Simulation summary

Calculations on iron incorporated on the lead sublattice (FePb) in rhombohedral Pb2ZrTiO6 [No. 160] (at the 3a Wyckoff position with 9 O nearest neighbours, average distance 2.77 Å) with r2SCAN with HSE06 band edges (remark: a lower state may be missing; less sure for a partly filled d or f shell; the host's gap is unsure; this method missed its lab check) yield an acceptor ionization energy (−/0) of 2.99 eV and an acceptor level (−/0) below E_c of 0.89 eV.
Calculations on N on P's site next to interstitial H in zinc-blende GaP [F-43m] (charge 0, C3v symmetry, local vibrational mode: the 3rd highest of 4, 2-fold degenerate) with HSE06 at r2SCAN's lattice yield a harmonic frequency calculated in the 64-atom host supercell with one k-point of 486 cm⁻¹.
Calculations on Ga on Al's site next to Mg on Al's site in alpha-Al2O3 [R-3c] (charge +2, spin 3/2, about C1 symmetry, nucleus: O with 4 Al at 1.87 to 2.02 Å, 4.59 Å from the atom with the most spin) with HSE06 yield a principal component of A(¹⁷O) with the smallest absolute value of 0.89 MHz, an intermediate-magnitude principal value of the ¹⁷O hyperfine tensor of 0.99 MHz, a ¹⁷O A-tensor eigenvalue of largest magnitude of -21.6 MHz and a core-polarization contribution to the ¹⁷O isotropic hyperfine coupling constant of 6.20 MHz.
Calculations on an Al atom (bonded to 8 Ti at 2.65 to 2.81 Å and 1 Y at 3.41 Å; bonded to the added Y; 0.3 Å into the electrode from the electrode's outer plane) at Y on Hf's site (2.9 Å into the monoclinic HfO2(001) from the electrode's outer plane) in a stack of Ti3AlC(001)/m-HfO2(001)/Ti3AlC(001) stack with PBEsol ΔSCF on r2SCAN geometries (remark: atoms' shifts narrowly missed their lab check; one small model of the interface; the stack's own moments are left out; the frozen core made Al's shifts 12% off in test molecules) yield an E_B(Al 2p) − mean E_B(Al 2p, defect-free electrode interior) of -0.51 eV, an aluminum 2p chemical shift excluding final-state screening, referred to the average photoemission line inside the electrode when the defect is not present of -0.35 eV and an Al 2p BE shift due to core-hole screening, relative to the mean line inside the electrode with the defect absent of -0.16 eV.
With harmonic transition-state theory on rev-vdW-DF2, we obtain for SiF2I2* → SiFI2* + F* on the Si-terminated Mo5Si3(110) surface (remark: this method missed its lab check on barriers; the path may rise further; only an estimate, as no saddle converged) a lg(k_fwd/s⁻¹) at 200 °C of 11.5, a lg(k_fwd/s⁻¹) at 300 °C of 11.6, a lg(k_fwd/s⁻¹) at 400 °C of 11.7, a log10 of the reverse rate coefficient in s⁻¹ per surface site at 300 °C, for unit coverages of the reacting species of 3.6 and a log10 of the reactive sticking probability at 300 °C of -0.7.
With harmonic transition-state theory on RPBE//rev-vdW-DF2, we obtain for the reaction TiBr4* + Al* → TiBr3* + AlBr* on Al-terminated γ-TiAl(110) precovered with 17.5 Al per nm² (lateral cell area: 1.37 nm²) (remark: may be too fast, as any rise to the separated fragments isn't counted) a log10 of the forward rate coefficient in s⁻¹ per surface site at 200 °C, for unit coverages of the reactants of 10.1, a log10 of the forward rate coefficient in s⁻¹ per surface site at 300 °C, for unit coverages of the reactants of 10.6 and a log10 of the forward rate coefficient in s⁻¹ per surface site at 400 °C, for unit coverages of the reactants of 11.0.
With r2SCAN+rVV10, we obtain for one HF molecule on free-standing monolayer h-BN with a 16-atom hole (four rings, fused as in pyrene) whose 10 rim atoms each carry one H (the relaxed defect's two sides differ, and one is called the upper) (remark: r2SCAN+rVV10 missed its lab check on the few such cases measured; only a gas that has settled in a well meets a barrier) a permeation TS energy (gas-phase reference) of -0.206 eV.
With optB86b-vdW on r2SCAN geometries, we obtain for iron incorporated on the molybdenum sublattice (FeMo) in orthorhombic MoN [No. 62] (chemical-potential range limited by precipitation of the pure elements or by vacancies forming spontaneously, without other compounds as competing phases) (remark: not checked against measurements; the perfect host can distort, which makes this less sure) a heat of solution of bulk iron at the Mo-rich limit of 1.17 eV and a heat of solution of bulk iron at the N-rich limit of 0.09 eV.
Calculations on one N2 molecule in amorphous HfAl2O5 (at one cell's bottleneck, in a ring of 3 Al, 2 Hf and 5 O atoms, centred 1.62 Å from the nearest atom of the undisturbed glass, closest contact N to O 2.20 Å) with r2SCAN+rVV10 (remark: not checked against measurements; a learned potential made the glass; bonds of the glass change; for the intact gas, which may also react with the glass) yield a gas permeation barrier, taken as the maximum insertion energy along the easiest path through the glass with respect to the free gas of 4.44 eV, an activation energy for diffusion, from the most stable site to the top of the easiest path through the glass of 3.63 eV and a ΔE_ZPE for the barrier to permeation of 0.07 eV.
With r2SCAN, we obtain for B migration along the fcc Cu Σ11 (113)[1-10] symmetric tilt GB (remark: this method missed its lab check) an activation energy for migration of interstitial B along [1-10] of 1.70 eV and an activation energy for migration of interstitial B along [33-2] of 1.70 eV.
With PBEsol, we obtain for Co-for-Mo substitution at the (211) twin boundary in C11b MoSi2 (one segregated atom for every 0.85 nm² of boundary) (remark: not checked against measurements) a change in ideal work of separation per segregant atom, Rice-Wang thermodynamic model, segregant at its most favourable site on either fracture surface (negative if embrittling) of -1.48 eV.
With ωB97X-D3(BJ), we obtain for the product complex of the gas-phase ligand exchange RhCl3 + SiH2I2 → RhCl2I + SiH2ClI (singlet) a r_Si–Cl (bond formed during the reaction) of 2.03 Å and a Si–Cl Mayer BO (bond made in the reaction) of 1.23.
Calculations on an interstitial tantalum atom (Ta(i)) in beta-Si3N4 (spin state with total moment 1 μB for defect charge 0 and 0 μB for defect charge -1, metastable form of the defect at charge -1) with HSE06 (remark: one charge is never the lowest (negative U); such barriers missed their lab check, and real ones can be far lower) yield a classical activation energy for electron capture at charge 0, from the CC diagram of 0.01 eV and a Marcus activation energy for electron capture by the defect in charge state 0 of 0.00 eV.
Calculations on a Zn atom (bonded to 4 O at 1.95 to 2.00 Å) (the higher in coupling of 2 such) in a-In-Zn-O (cation ratio In:Zn = 1:1) (undefected host, quenched structure no. 7) with LAK on r2SCAN geometries (remark: such values missed their lab check; a learned potential made the glass) yield a QCC C_Q for Zn-67 of 17.5 MHz.
With optB88-vdW//rev-vdW-DF2, we obtain for oxygen-assisted abstraction Ir(CH2CHCH2)3* + O* → Ir(CH2CHCH2)2(CH2CCH2)* + OH* on Ir(211) precovered with 7.7 O per nm² (lateral cell area: 1.82 nm²) (remark: the same calculation in rev-vdW-DF2 missed its lab check on clean surfaces' barriers; the surface itself rearranges; the layer rearranges into a higher form than its reference, and a lower one may exist) a barrier height from the separately adsorbed reactants of 1.26 eV.
Calculations on the reaction Y-O + HCl → Y-Cl + H-O of one molecule with one Y-O bond in non-crystalline Y2O3 (at one representative 2.22 Å Y–O bond, attacked Y coordinated by 6 O, leaving O by 4 Y at 104°, 106° and 135° to that bond) with r2SCAN+rVV10 (remark: this method missed its lab check on reaction energies; a learned potential made the glass; other bonds change too; the search is unsure in glasses with a metal; the molecule falls apart with no barrier; the attacked bond doesn't fully break; counted from a lower form of the glass) yield a reaction energy relative to the gas-phase molecule and the pristine glass (negative = exothermic) of -0.54 eV.
With r2SCAN, we obtain for InGaZnO4 (space group R3m) with 6.25% Lu substitution on the In sublattice (7.7×10²⁰ cm⁻³) (periodically doped crystal, Ga and Zn segregated by layer, neutral dopants, cell held at the pristine r2SCAN size and shape, no spin-orbit interaction) (remark: not checked against measurements) a computed host E_g without dopants of 1.746 eV and a computed energy gap between the highest occupied and lowest unoccupied bands of the doped cell on the k-point mesh of 1.817 eV.
With LAK ΔSCF on r2SCAN geometries, we obtain for a hydroxyl's O at interstitial H (charge +1) in amorphous In-Ga-Zn oxide (In:Ga:Zn = 2:1:1) (remark: a learned potential made the glass; some sites aren't minima in HSE06; some sites include a lasting rearrangement of the glass) an O 1s binding energy shift scatter (1σ, 33 sites) of 0.38 eV.
With r2SCAN, we obtain for Cl bound to the N vacancy in hexagonal Ti2AlN [No. 194] (remark: not checked against measurements) a log10 of the vacancy concentration per host atom required to trap 50% of the Cl at 100 °C of -33.4, a log10 of the vacancy concentration per host atom required to trap 50% of the Cl at 400 °C of -18.6 and a log10 of the vacancy concentration per host atom required to trap 50% of the Cl at 800 °C of -11.8.
With RPBE ΔSCF on r2SCAN+rVV10 geometries, we obtain for a C atom (bonded to H, 2 C and Ru; C-C 1.41 to 1.43 Å, C-Ru 2.27 Å; one of 5 alike) of intact adsorbed RuCp2 on bare Rh(111) slab (areal coverage of 1.01 per square nanometer) (remark: not checked against measurements; partly dissociated, with a bond stretched by over 18%; at best metastable, as a reacted form is lower) a work-function-corrected C 1s BE shift (adsorbate-free surface Φ added) relative to C bonded to H, 2 C and Ru in gas-phase Ru(C5H5)2 of -0.58 eV.
Calculations on the gas-phase dissociation LaCl2(NHtBu)⁻ → LaCl(NHtBu) + Cl⁻ with ωB97M-V//ωB97X-D3(BJ) (remark: not checked against measurements) yield a ΔE_diss(0 K) of 2.72 eV.
Calculations on the nitrogen–titanium complex (NO–TiMg) in periclase (MgO) (lowest formation energy configuration for each q) with HSE06 (remark: not checked against measurements) yield a lowest eigenvalue of the elastic dipole tensor in charge state +1, with the Fermi level at the VBM (positive for lattice expansion) of 2.6 eV, an elastic dipole tensor, middle principal component, q = +1, E_F at VBM, positive if the defect expands the lattice of 2.7 eV and an elastic dipole tensor, max. principal value (q = +1, E_F at VBM, > 0 for expansion) of 2.7 eV.
Calculations on the band of the antisymmetric Hf-O stretch of O bonded to four Hf (mixed with the antisymmetric Hf-O stretch of O bonded to three Hf; one mode per cell) at the reacting site after the step HfCl4 → HfCl3* + Cl* on bare monoclinic HfO2(-111) (1.3 nm² cell) with rev-vdW-DF2 (remark: not checked against measurements; the product may have lower forms; less sure, as it couples to atoms that were held) yield an infrared intensity I_⊥ (per cell, field perpendicular to the surface plane) of 0.7 km/mol.
With r2SCAN, we obtain for an O atom (bonded to 4 Zn; 3.52 Å from the defect) at an O vacancy holding one H (charge +1; as H on metal; the missing O was bonded to 1 In and 2 Zn; nearest metals Zn at 1.8 Å, In at 2.0 Å, Zn at 2.6 Å, Zn at 3.4 Å and Zn at 3.4 Å) in amorphous InGaZnO_x (In/Ga/Zn molar ratio 2/1/3) (remark: such values missed their lab check; a learned potential made the glass) a ¹⁷O quadrupolar coupling constant C_Q of -2.88 MHz and an EFG asymmetry parameter η of 0.42.